Formula & Space group & Functional & Result \\
\hline
ordered Na$_{0.75}$Li$_{0.25}$Br & Cmmm & r2SCAN+rVV10 & nearest-neighbour Li–Br distance 2.82 Å; nearest-neighbour Na–Br distance 2.90 Å \\
YGa$_2$ & P6/mmm & DFT-r2SCAN & distance between nearest gallium atoms 2.41 Å; nearest-neighbour Y–Ga distance 3.18 Å \\